First-principles data

A free-standing 2D crystal of MoSe<sub>2</sub> was studied in PW91, where its ionisation energy equals 5.4 eV.
Within PBE0, ScInN2 [R-3m] is found to have a computed largest spacing between adjacent energy levels near the Fermi level of 2.858 eV and a computed energy gap between occupied and unoccupied states of 2.858 eV.
Within HSE06@PBE, Al<sub>2</sub>InAs<sub>3</sub> [No. 119] is found to have a computed electronic band gap of 1.8 eV.
Within PBEsol, cubic K<sub>3</sub>Sb [No. 225] is found to have a computed largest spacing between adjacent energy levels near the Fermi level of 0.809 eV and a computed energy gap between occupied and unoccupied states of 0.809 eV. Experimentally, it has a band gap of 1.4 eV (cubic, p-type photocathode).
A free-standing 2D crystal of α-SnS (layer number N = 1) was studied in rVV10, where its cleaving energy equals 0.6 J/m^2.
WCoP(010) surface [No. 62] (3.7-Å-thick slab) was studied in rev-vdW-DF2, where its electron work function equals 4.8 eV.
Pb substituting for Ga in a sheet of InGaTe2 (1 in 9) was studied in PBEsol+D3 (remark: doubtful), where its total spin moment m<sub>s</sub> of the cell equals 0.499 Bohr magnetons and its largest atomic spin magnetic moment equals 0.094 Bohr magnetons.
A neutral tin vacancy (site 3 of 3) in SnSiGe<sub>2</sub> [No. 156] (36 atoms per supercell) was studied in PBE, where its average displacement of first-nearest-neighbor atoms away from the defect site equals -0.445 angstrom and its maximum host-atom displacement Δr<sub>max</sub> equals 0.555 angstrom.
Within r2SCAN+D3(BJ), a free-standing 2D crystal of Sb<sub>2</sub>S<sub>3</sub> [No. 166] (2 monolayers) (remark: doubtful) is found to have a direction-averaged hole mass m<sub>h</sub> (harmonic mean) of 2.514 m₀.
Within rev-vdW-DF2, N substituting for S (next to 3 In) in InGaSSe [R3m] (1 in 8) (remark: doubtful: the moment doesn't fit the electron count, so bands are partly filled on this k-mesh) is found to have a computed energy gap between occupied and unoccupied states of 0.000 eV.
Within revPBE+D3, Cd<sub>2</sub>PCl(11-20) surface [No. 160] (8.6-Å-thick slab) is found to have an electron affinity of 3.5 eV.
Within PBEsol, AlInCu<sub>2</sub>O<sub>4</sub> [No. 164] is found to have a low-frequency dielectric constant of 9.